Simulation summary

PBEsol, from the optical spectrum predicts that CsSn<sub>5</sub> (P6/mmm, hexagonal) (wavelength: 633, thickness: 10) has an ω<sub>p</sub>,intra of 6.05 eV.
r2SCAN, from the optical spectrum predicts that NbPdZn<sub>2</sub> (Fm-3m, cubic) has an ω<sub>p</sub>,intra of 2.50 eV.
r2SCAN, from the optical spectrum gives Y<sub>2</sub>SbS (R-3m, rhombohedral) an ω<sub>p</sub>,intra of 4.08 eV.
r2SCAN, from the optical spectrum gives BaAu2 (P6/mmm) an ω<sub>p</sub>,intra of 4.16 eV.
PBE, from the optical spectrum predicts that Os<sub>2</sub>ZrAl (Fm-3m, cubic) (wavelength: 633, thickness: 10) has an ω<sub>p</sub>,intra of 4.85 eV.
r2SCAN, from the optical spectrum predicts that Ca2Tl5Bi (I4/mmm) has an ω<sub>p</sub>,intra of 5.12 eV.
r2SCAN+rVV10, from the optical spectrum gives KNa<sub>2</sub>Bi<sub>3</sub> (P4/mmm, tetragonal) an ω<sub>p</sub>,intra of 7.06 eV.
r2SCAN, from the optical spectrum gives Ca<sub>2</sub>Pd<sub>4</sub>P<sub>3</sub> (I-4m2, tetragonal) an ω<sub>p</sub>,intra of 3.34 eV.